Calculated properties

[RPBE] diffusion of the pair of substitutional Ag and a vacancy on Si sites along the (211) twin boundary in C11b MoSi2 (remark: not checked against measurements; may be too low, as the bulk's cell is small): segregation energy from the same defect in bulk MoSi2 (negative if bound) = -3.11 eV
[r2SCAN meta-GGA] diffusion of the pair of substitutional S and a vacancy on Si sites along the coincidence interface of tetragonal MoSi2(110) with N-terminated TiN(111), 4:9 supercell match, relative rotation 0.1°, with the strain (0.9% and 0.6%) applied to TiN (remark: this method missed its lab check; an idealized interface): segregation energy from the same defect in bulk MoSi2 (negative if bound) = -1.46 eV